First-principles data

When Ca2HfTiO6 [P2_1/c] is calculated with DFT-r2SCAN, the calculated E_g is 2.7 eV.